## α-quartz SiO2 in P3221
DFT (PBEsol) results
energy relative to the P6322 phase: -48.44 meV per atom